When GeSn2C3 in P3m1 is calculated with HSE06, the calculated direct band gap is 2.068 eV.

We ran PBEsol on Ta2In in I4/mmm (on the lattice of V2In) (remark: without LO-TO splitting) and found that its highest phonon wavenumber at q = 0 (without LO–TO splitting) is 235 cm^-1.

We ran LDA on AgAl in P42/mmc and found that its calculated band gap is 0.00 eV.

We ran PBEsol on Sn7S2Se2Te3 in C2/m (on the lattice of Pb7S2Se2Te3) and found that its min. optical phonon freq. at Γ (imag. as negative) is -69.13 cm^-1.